Computed values

tetragonal Sn4In7Zn4MoSb16 (space group P-4) was studied in r2SCAN+rVV10, where its shear modulus equals 18 GPa and its elastic modulus (E) equals 49 GPa.
Within DFT-r2SCAN, the (001) orthorhombic BaSiSe2S surface (space group Pnma) is found to have a surface energy of 0.31 J m-2.
rhombohedral SnGaO2 (space group R-3m) was studied in DFT-r2SCAN, where its formation energy from the elements equals -1.52 eV/atom.
Within r2SCAN+rVV10, orthorhombic Ag2S3 (space group Fdd2) is found to have a crystal density of 4.64 g/cm³, a decomposition energy (negative if stable) of 113 meV atom⁻¹ and a cohesive energy of 3.10 eV/atom.
Within DFT-HSE06, BiIrSe (space group Pbca) is found to have a calculated band gap Eg of 1.16 eV.
Within DFT-r2SCAN, the (010) orthorhombic Ta29BiN50 surface (space group Amm2) is found to have a surface energy of 1.48 J m-2.
Within r2SCANh, Mg5Ti2Nb2C3O6 (space group P-3m1) is found to have a calculated band gap Eg of 0.00 eV.
Within DFT-r2SCAN, the (11-20) rhombohedral BAsO3 surface (space group R3c) is found to have a surface energy of 0.30 J m-2.
Within DFT-r2SCAN, tetragonal Ni4YCaSi4 (space group P4mm) is found to have a crystal density of 5.35 g/cm³, a decomposition energy (negative if stable) of 14 meV atom⁻¹, a cohesive energy of 5.10 eV/atom and an electronic DOS g(EF) of 0.47 per eV per atom.
the (10-12) trigonal AlLaTeO6 surface (space group P-31c) was studied in DFT-r2SCAN, where its surface energy equals 1.14 J m-2.
Within r2SCAN+rVV10, triclinic Cs2S4O13 (space group P-1) is found to have a Wulff area fraction of the main facet family of 24 % and an equilibrium morphology sphericity of 0.86.
orthorhombic Zn2Cd2PSeSBr (space group P2221) (start: r²SCAN) was studied in GW (G₀W₀@r2SCAN), where its calculated band gap Eg equals 2.28 eV.
orthorhombic RaCO3 (space group Pnma) was studied in r2SCAN+rVV10, where its volume per atom equals 16.2 A^3/atom.
Within r2SCANh, monoclinic TcMg16As7N24 (space group Pm) is found to have a calculated band gap with SOC of 1.70 eV, a crystal density of 3.89 g/cm³ and a decomposition energy (negative if stable) of 16 meV atom⁻¹.
the (100) cubic PaRbO3 surface (space group Pm-3m) was studied in r2SCAN+rVV10, where its ionisation energy equals 4.18 eV.
Within DFT-r2SCAN, the (10-14) rhombohedral TiScN2 surface (space group R-3m) (remark: on (10−14), next to N and Sc) is found to have an energy barrier for dissociating gaseous H2 on the surface (r²SCAN) of 0.6 eV, a dissociation barrier of adsorbed H2 (r2SCAN) of 0.72 eV, a r²SCAN transition state energy for dissociative chemisorption of H2 of 0.60 eV and a r2SCAN dissociative adsorption energy of H2 (adjacent fragments) of 0.55 eV.
Within RPBE, triclinic ordered Hf0.5Zr0.5O2 (space group P-1) is found to have an E_ads(H) from RPBE of 1.21 eV.
triclinic Mo11OsLa12N36 (space group P1) was studied in HSEsol, where its calculated band gap with SOC equals 1.35 eV, its crystal density equals 5.97 g/cm³ and its decomposition energy (negative if stable) equals 86 meV atom⁻¹.
Within DFT-HSE06, triclinic Sm4(HO2)(SeO3)4(OH)3·4H2O (space group P1) (remark: 4f levels left out) is found to have a calculated band gap Eg of 5.57 eV.
the (110) cubic SnLi3 surface (space group Fm-3m) was studied in DFT-r2SCAN, where its work function Φ equals 3.84 eV.
cubic LaK3F6 (space group Ia-3) was studied in r2SCAN+rVV10, where its volume per atom equals 20.9 A^3/atom.
Within r2SCAN+rVV10, monoclinic In2Cs2Sb2As (space group P21/c) is found to have a weighted surface energy of the Wulff shape of 0.39 J m-2, a Wulff area fraction of the main facet family of 33 %, an ECS flatness of 1.55, an elongation of the equilibrium crystal habit of 1.01, an equilibrium morphology sphericity of 0.89 and a formation energy E_f of 5 nm NPs of -0.438 eV/atom.
Within DFT-r2SCAN, trigonal CuMo7Ti2Ge5C6 (space group P31m) is found to have a net magnetic moment μ of 0.00 Bohr magnetons per atom.
cubic PtMo3N (space group Pm-3m) was studied in DFT-r2SCAN, where its volume per atom equals 13.6 A^3/atom.